First-principles data

compound & space group & system & functional & remark & result \\
\hline
HgPbSeTe & P6₃mc & 2D form, 2 layers & LAK & doubtful & ionization potential (IP) 5.76 eV \\
AsInPd₅ & P4/mmm & substitutional platinum on the palladium site (12-fold site), 1 in 20 & DFT (PBEsol) & - & density of electronic states g(E) within roughly 0.4 eV on either side of the Fermi level 0.216 states/eV per atom \\
ordered W₀.₇₅Mo₀.₂₅O₃ & P4 & substitutional nitrogen on the oxygen site (site 6 of 6), 8.33% N & DFT (PBE) & - & net magnetic moment of the simulation cell (spin only) 1 Bohr magnetons; maximum spin magnetic moment on a single atom 0.215 Bohr magnetons \\
Al₇Cu & Cmmm & - & MACE-MPA-0 (machine-learned potential) & - & formation energy per atom -0.02 eV/atom \\
Ge₂NOP & Cc & - & DFT (PBEsol) & - & conduction-band effective mass 0.26 mₑ \\
Ge₂Sc₂Se₅ & P-3m1 & 2D form, 2 layers & hybrid DFT (HSE06) & - & calculated bandgap energy 1.27 eV \\
ordered Ga₀.₅Al₀.₅BN₂ & P3m1 & - & DFT (PBE) & - & static relative permittivity 10.9 \\
CdSSeSn & R3m & 2D form, 1 layer & rev-vdW-DF2 & doubtful & conduction band minimum below the vacuum level 4.64 eV \\